First-principles data

[r2SCAN+rVV10] free-standing (100) slab of tetragonal (P42/nmc) Hf0.5Zr0.5O2 with 12 cation layers, indexed on a 3.6 × 3.6 × 5.2 Å cell, Hf and Zr in alternate planes, bare (remark: not checked against measurements; it may have no barrier to the lower form; only metastable): ECoN in cation layer 1 (numbered from the side with the higher vacuum level) = 5.5, ECoN in cation layer 2 (numbered from the side with the higher vacuum level) = 6.4, ECoN in cation layer 3 (numbered from the side with the higher vacuum level) = 7.0, ECoN in cation layer 4 (numbered from the side with the higher vacuum level) = 6.6, ECoN in cation layer 5 (numbered from the side with the higher vacuum level) = 6.8, ECoN in cation layer 6 (numbered from the side with the higher vacuum level) = 6.6